First-principles data

TmPtAl [#189] / PBE / density 11.20 g/cm^3 / energy relative to the most stable decomposition products 24 meV/atom / density of states at the Fermi level 0.66 per eV per atom
TlScTe2 [R-3m] / PBE / density 6.52 g/cm^3 / energy relative to the most stable decomposition products -45 meV/atom / cohesive energy E$_c$ 3.67 eV per atom